Ni8Zn (space group I4/mmm), +2% uniaxial strain along [110], other dimensions held by SOGGA -> magnetization M 0.41 μB per atom
NaClF6 (space group R-3, #148) by MVS -> hole effective mass (harmonic mean over directions) 1.720 m₀, median optical transition energy E_med 7.644 eV
Co-Pt compound CoPt (space group P-3m1, #164), same cell size and shape as CoNi by DFT (PBEsol) -> magnetization M 0.93 μB per atom; vs measured: unstrained CoPt (tetragonal, P4/mmm): saturation moment per atom 1.18 μB (low temperature)
titanium vanadium silicide (Ti2VSi3) (space group Amm2, #38) by r2SCAN meta-GGA -> longest center-to-vertex distance in the V coordination polyhedron 2.831 angstrom
Cr2CoGe (space group P4/mmm) by HSE06 hybrid DFT -> heat of formation 0.70 eV atom⁻¹
Sc5Co4Sb (space group P4/mmm), spins ferromagnetic by DFT-LDA -> D(E) averaged from about 0.4 eV below to about 0.4 eV above EF 0.588 states/eV per atom, spin polarization ratio near the Fermi energy 0.64 %, maximum spin magnetic moment on a single atom 0.131 Bohr magnetons
calcium europium iron silicide (CaEuFe4Si4) (space group Cmmm, #65), biaxial ε∥ = -1%, (010) plane by MACE-MPA-0 (machine-learned potential) -> atomic volume 15.5 Å³/atom
MnHgF2 (space group C2/m) by r2SCAN meta-GGA -> calculated electronic band gap 0.50 eV
ZrCuSi (space group P63/mmc) by DFT (PBEsol) -> D(E) averaged from about 0.2 eV below to about 0.2 eV above EF 0.413 states/eV per atom, Voigt–Reuss–Hill shear modulus 78.13 GPa, E_VRH 199.7 GPa, C11 299.4 GPa, C12 83.64 GPa, C13 128.2 GPa
delafossite AgInO2 (space group R-3m) by HSE06 hybrid DFT -> conduction-band effective mass 0.32 m₀
Nb3VSe10 (space group Pm), +1% biaxial strain in the (001) plane by HSE03 -> calculated lowest direct bandgap 0.284 eV
terbium copper arsenide (TbCuAs2) (space group P4/nmm, #129), biaxial ε∥ = +1.5%, (001) plane by DFT (PBEsol) -> calculated electronic band gap 0.00 eV